| crystal | space group | system | method | remark | result |
|---|---|---|---|---|---|
| Al5PSb4 | I-4 | - | DFT (PBEsol) | - | formation enthalpy -0.19 eV/atom |
| In3Na | Pm-3m | - | DFT (PBEsol) | - | lowest zone-center optical phonon frequency (negative if imaginary) 67.02 cm-1 |
| Sn6SSe2Te3 | C2/m | - | r2SCAN meta-GGA | - | D_calc 6.094 g cm⁻³; average distance from each atom to its closest neighbor 3.028 Å; unit cell dimension a 22.61 Å; length of lattice vector b 4.362 Å; lattice constant c 7.520 Å; conventional unit-cell parameter β 109.2 deg |
| Mo3Cr3Si2 | R-3 | at 2.5 GPa | BLYP | - | cell volume per atom 13.6 Å³ per atom |
| RbTe | Pbam | +2.4% uniaxial strain along [100], other dimensions held | DFT (PBEsol) | doubtful | mean high-frequency relative permittivity 6.532; n∞ (orientational average) 2.556 |
| Al5Ni4Ti | P4/mmm | - | SevenNet-0 (machine-learned potential) | - | lowest zone-center optical phonon frequency (negative if imaginary) 65.58 cm-1 |
| InAlNSb | P3m1 | - | DFT-LDA | doubtful | average electron speed at the Fermi level 3.983 10⁵ m/s |
| Pb4GaTaO8 | Cmmm | at 6 GPa | HSE06 hybrid DFT | - | electron band mass 0.34 m0 |
| Pb2TlF5 | I4/mmm | on the lattice of CsPb2F5 | rev-vdW-DF2 | - | elastic stiffness constant C33 20.62 GPa; elastic stiffness constant C44 2.78 GPa; Poisson's ratio (Hill) 0.311 |
| AuPt6Cr | P4/mmm | no spin | DFT (PBEsol) | - | cell volume per atom 14.8 Å³ per atom |
| TiHfO4 | Pm | - | r2SCAN meta-GGA | - | cell volume per atom 10.3 Å³ per atom |
| ZnCuBaGe2 | I-4m2 | - | BEEF-vdW | - | cell volume per atom 21.7 Å³ per atom |